monoclinic Ti<sub>4</sub>GeSi<sub>7</sub> (C2), +3.6% shear deformation between [001] and [010] / r²SCAN / mean nearest-neighbour distance 2.525 Å / minimum first-shell coordination distance d<sub>min</sub> of Si 2.483 Å / d<sub>max</sub> from Si to its first coordination shell 3.292 Å
orthorhombic tantalum silicide TaSi (Cmmm) / PET-OMat-S (machine-learned potential) / volume per atom 15.9 Å³/atom